Calculated properties

Crystal  Case  Theory  Remark  net growth per cycle (GPC) of Al at 200 °C [atoms/nm²]  net growth per cycle (GPC) of Ni at 200 °C [atoms/nm²]
thermal ALD of NiAl on Al-terminated NiAl(100) from Ni(CH2CHCH2)Cp, then AlH3(N(CH3)3)  doses: 10 Pa for 2 s then 100 Pa for 10 s, with 5 s purges  a mean-field microkinetic model on RPBE//rev-vdW-DF2 (worse than guessing on published processes)  this model missed its lab check; growth from the precursor alone may be false; the precursor already loosens a ligand as it lands; the model has no sink for the precursor's carbon, so any that stays limits growth; saturation is unsure, as dense layers rebuild the surface; the cycles deposit an excess of the co-reactant's metal, with solid C favoured; the co-reactant alone keeps depositing its own metal  70000  0.042